* (311) cubic calcium difluoride surface, 8.2 Å thin film: PBEsol electron affinity 1.4 eV